Computed values

Formula  Symmetry  System  Method  Remark  Result
MoOCl4 adsorbed on bare NiAl(110)  -  coverage 1.08 per nm², intact  r²SCAN+rVV10  at best metastable, as a reacted form is lower in r2SCAN+rVV10  deformation energy of the surface 0.39 eV; deformation energy of the adsorbate 2.91 eV; interaction energy of the deformed adsorbate and surface -6.51 eV; nonlocal dispersion term of the adsorption energy -0.61 eV; zero-point energy change on adsorption -0.01 eV; highest harmonic wavenumber of the adsorbate 629 cm-1
zinc-blende indium phosphide  F-43m, #216  In vacancy (VIn), charge -2, spin 1/2, about C3v symmetry, nucleus: In with 4 P at 2.51 to 2.59 Å, 4.9 Å from the atom with the most spin, mean of 6 alike  PBEsol on HSE06 geometries  the isotropic part lacks core polarization  isotropic ¹¹⁵In hyperfine coupling a -8.64 MHz; axial ¹¹⁵In hyperfine coupling b (A∥ = a + 2b) 0.17 MHz
wurtzite Al0.83Sc0.17N containing 2.08 at.% indium relative to total cations  -  stress-free, one quasi-random Al39Sc8InN48 cell, single domain  HSE06  not checked against measurements  piezoelectric constant e33 1.91 C/m²; piezoelectric constant e31 -0.67 C/m²; piezoelectric constant e15 -0.30 C/m²; piezoelectric constant e31,f of a clamped film -1.50 C/m²
amorphous Al2O3 surface at a coverage of 7.2 OH per nm²  -  Cl atom (bonded to Si; Cl-Si 2.06 Å; one of 2 alike) of intact adsorbed SiCl4, coverage 0.90 per nm²  HSE06 ΔSCF on r²SCAN+rVV10 geometries  not checked against measurements; one small patch, and a learned potential made the glass; the surface is metastable, as it has a lower form; a bond of the surface opens  core-level Cl 2p3/2 binding-energy shift (relative to Cl bonded to Si in gaseous SiCl4) -2.11 eV
the gas-phase reaction Fe(CO)4(N2) → Fe(CO)3(N2) + CO  -  -  r²SCAN-D4//PBE0-D3(BJ)  this method missed its lab check; a ground state's spin is unsure  bond dissociation enthalpy at 298 K 148.8 kJ/mol
P2O5-SiO2 glass with an atomic ratio Si:P of 8:1 (model composition Si32P4O74)  -  reaction Si-O + HF → Si-F + H-O of one molecule with one Si-O bond, at one 1.6 Å bond picked as typical, with the attacked Si bonded to 4 O, and the leaving O to 2 Si at an angle of 156° to the bond  r²SCAN on r²SCAN+rVV10 geometries  not checked against measurements; the glass is a bond-switching model  energy of the molecule beside the bond before it reacts (relative to the free gas and the empty glass) -0.38 eV
iridium  Fm-3m, #225  lattice vacancy (VIr)  LAK + defect scattering theory  -  residual resistivity in the dilute limit 4.60 μΩ cm per at.%
hydrogen-terminated diamond (111) surface with one H on each surface C  -  band of the C-H stretch of CH bonded to three C (3 modes per cell) at the reacting site after the step C-H* + SiMe3(NMe2) → C-SiMe3* + HNMe2, 0.9 nm² cell  PBEsol  the product may have lower forms  harmonic wavenumber (intensity-weighted mean) 3026 cm-1